DFT results

Within DFT-PBEsol, ordered W0.75Mo0.25O3 [Cm, monoclinic] (P = 5 GPa) is found to have a mean atomic volume of 13.6 Å^3/atom.
Within LAK, NbTaRuCo5 [Pmm2] is found to have a calculated Eg of 0.00 eV.
Within revTPSS, Zn3Mg2S3Se2 [Cm, monoclinic] (same cell size and shape as Cd2Zn3S3Se2) is found to have a calculated Eg of 1.53 eV.
In2B4NSb5 [P3m1, trigonal] was studied in DFT-PBEsol, where its near-Fermi-level density of states (DOS, window half-width ≈ 0.4 eV) equals 0.285 states/eV per atom.
Al4CuRu [Cmmm, orthorhombic] was studied in optB88-vdW, where its mean atomic volume equals 14.4 Å^3/atom.
NaLiTa2O6 [Cmmm] was studied in SevenNet-l3i5 (machine-learned potential), where its formation energy equals -2.63 eV atom⁻¹.
Within PET-OMAD-S (machine-learned potential), TiMoS4 [Cmmm, orthorhombic] (remark: without LO-TO splitting) is found to have an ω_max(Γ) of 434 1/cm.
Within SCAN, Ta2Nb4CN2 [C2] (+0.5% uniaxial strain along [001]) is found to have a calculated Eg of 0.00 eV.